DFT results

Compound & Symmetry & Case & Method & Remark & Result \\
\hline
Pt$_{2}$Al$_{3}$ & P$\bar{3}$m1 & freestanding 2.99 nm thick membrane with (10$\bar{1}$0) surface orientation, made, 25 atomic layers, both faces Al-terminated, 300 K, current along [0001] & DFT (r2SCAN) & not checked against measurements & ballistic conductance per width 9.94 G₀/nm; ballistic conductance per cross-sectional area 0.258 ×10¹⁵ S/m²; ratio to the bulk's ballistic conductance per area 0.805; ratio to the bulk's conductivity (at the same constant relaxation time) 0.715 \\
amorphous Ga-Zn-O with Ga:Zn = 1:1 & - & O atom (bonded to 1 Ga and 2 Zn at 1.84 to 1.88 Å), defect-free, quenched sample 3 & HSE06 on r2SCAN geometries & such values missed their lab check; a learned potential made the glass & quadrupole coupling C_Q of ¹⁷O 5.14 MHz \\
N-doped tetragonal (P42/nmc) Hf$_{0.5}$Zr$_{0.5}$O$_{2}$ with N on 3.12% of anion sites and charge-compensating O vacancies on 1.56% of O sites & - & clamped to the polar phase's (111) plane at -2% biaxial strain, in its own lowest orientation, one quasi-random Hf16Zr16O61N2 cell & r2SCAN+rVV10 & - & effective coordination number of N 3.8; mean bond length of N 2.148 Å \\
transition state of the gas-phase ligand exchange Ru(C2H5)Cp(CO)2 + Al(CH3)3 → Ru(C2H5)(CH3)(CO)2 + Al(CH3)2Cp & - & singlet path, step 1 of 2 & ωB97X-V & - & Al-C distance (bond that the reaction forms) 2.40 Å; Al-C Mayer bond order (bond that the reaction forms) 0.33 \\
zinc-blende InP & F-43m & P on In's site next to P on In's site, charge +2, Cs symmetry, local vibrational mode: the 2nd highest of 12 found about its light atoms, shared by the defect's P and P & DFT (r2SCAN) & the defect has a further local mode, which wasn't calculated; further local modes may be missing; may depend on the cell's size and k-points & harmonic wavenumber 386 cm-1 \\
O-site N near the a-Al$_{2}$O$_{3}$/a-InGaZn$_{4}$O$_{7}$ interface & - & 0.0 Å into the amorphous Al2O3 from interface 1, at a site bonded to 2 Al + 2 Zn & hybrid DFT (HSE06) & one site in one model; shallow levels aren't counted; includes a wider rearrangement of the stack; a more oxidized form may be more stable & stable charge with the Fermi level at the VBM of amorphous InGaZn4O7 3 e; stable charge with the Fermi level at the CBM of amorphous InGaZn4O7 -1 e \\
an extra Ag atom in amorphous La2O3 & - & charge 0, mean over cells' lowest sites & PBEsol on r2SCAN geometries & not checked against measurements; a learned potential made the glass; the glass settled further in some cells; this method may prefer other sites & solution energy (against bulk Ag) 1.53 eV; solution energy (against a free Ag atom) -1.56 eV \\
short-circuited TaN(111)/Hf$_{0.5}$Zr$_{0.5}$O$_{2}$(001)/TaN(111) capacitor with a polar Pca2_1 film and Ta-terminated electrodes & - & 8 cation planes thick, ordered alloy, rock-salt TaN strained to fit the film, abrupt single-domain model, polarization counted from cubic fluorite, with 1/2 O removed and 1/2 F added for each outermost cation at its top interface, polarized away from the top interface & RPBE on r2SCAN+rVV10 geometries & not checked against measurements; an electrode reconstructed in the reference capacitor & shift of the top interface's electron barrier from the stoichiometric interface's 0.16 eV \\
(110) surface of tungsten, initially bare, with 3.5 chlorine atoms added per square nanometer & - & recoil ejection of WCl from the surface, kick along the outward normal to the group WCl as a whole with ligands that it shared with its neighbours, which has 10 W-W and 2 Cl-W bonds to the surface and whose W lies 1.91 Å below the highest atom, 0.85 nm² cell at 0 K, one trajectory after a recoil of 12.74 eV & r2SCAN molecular dynamics & - & rise of the WCl (at 159.84 fs) 3.51 Å; rise of the WCl (at 208.24 fs) 4.04 Å; rise of the WCl (at 261.83 fs) 4.52 Å \\
hydroxylated ($\bar{1}$11) face of monoclinic-phase ZrO$_{2}$ bearing 4.5 bridging OH groups per square nanometer & - & C atom (in C4H13N2Si; bonded to 3 H and N; one of 4 alike) of the adsorbed product of the step O-H* + SiH(NMe2)3 → O-SiH(NMe2)2* + HNMe2, coverage 0.75 per nm² & HSE06 ΔSCF on r2SCAN+rVV10 geometries & its lab check passed, but had no case like this; the product may have lower forms & core-level C 1s binding energy (from the vacuum level of the adsorbate-free surface, calibrated to one measured line) 290.87 eV \\
InGaZnO$_{4}$ (amorphous, low density, 4.75 g/cm³) & - & O atom (bonded to 2 In and 2 Zn; 3.66 Å from the defect) at an O vacancy with one H 3.0 Å away (charge -1; as H on metal; the missing O was bonded to 2 In and 1 Zn; the metals nearest to the vacant site are In at 1.4 Å, In at 2.4 Å, Zn at 2.6 Å, Ga at 3.1 Å and In at 3.7 Å) & LAK on r2SCAN geometries & such values missed their lab check; a learned potential made the glass; metals trap two of the electrons, and in HSE06 such forms are almost never as stable as charge +1 & quadrupole coupling C_Q of ¹⁷O 2.24 MHz \\
reaction Co(acac)3(g) + 2 SiH4(g) → CoSi2(s) + 9/2 C2H2(g) + 6 CO(g) + 10 H2(g) & - & acac: acetylacetonate & rev-vdW-DF2 & this method missed its lab check, putting depositions too far uphill & electronic reaction energy 19.02 eV; reaction free energy with each gas at 1 bar (200 °C) 4.79 eV; reaction free energy with each gas at 1 bar (300 °C) 2.29 eV; reaction free energy with each gas at 1 bar (400 °C) -0.22 eV \\
amorphous SiO$_{2}$ slab bearing 4.1 OH per square nanometer of surface & - & band of the bend of OH bonded to Si (the highest in wavenumber of 3 such; one mode per cell) at the reacting site before the step O-H* + SiMe2(NMe2)2 → O-SiMe(NMe2)2* + CH4, 1.5 nm² cell & rev-vdW-DF2 & such values missed their lab check in r2SCAN+rVV10; one small patch, and a learned potential made the glass & harmonic wavenumber 1143 cm-1 \\
Ir(CH$_{2}$CH)(C$_{2}$H$_{4}$) adsorbed on the Ir(100) surface & - & - & r2SCAN+rVV10//rev-vdW-DF2 & the same calculation in rev-vdW-DF2 missed its lab check & formation energy (against Ir(s), CH4(g) and H2(g)) 2.51 eV \\
LaF$_{3}$(0001) surface & - & ligand transfer F* + BF2Cl → Cl* + BF3, which hands Cl to a top La atom (originally bonded to 9 F), 1.33 nm² cell & transition-state theory on RPBE//r2SCAN+rVV10 & r2SCAN+rVV10 missed its lab check on barriers; a higher saddle may lie on the way; a lower path may exist & log10 of the rate constant of crossing the barrier in s⁻¹ (from the adsorbed state, 150 °C) 11.6; log10 of the rate constant of crossing the barrier in s⁻¹ (from the adsorbed state, 250 °C) 11.9; log10 of the rate constant of crossing the barrier in s⁻¹ (from the adsorbed state, 350 °C) 12.2 \\
GaN(10$\bar{1}$0) + 6.1 Cl/nm² (adsorbed on the bare surface) & - & 0.99 nm² cell & r2SCAN+rVV10 & a rebuilt layer, which a real surface needn't reach & mean Bader charge before the modification (lifted surface Ga bonded to 2 Cl of the added atoms) 1.55 e; mean Bader charge after the modification (lifted surface Ga bonded to 2 Cl of the added atoms) 1.65 e \\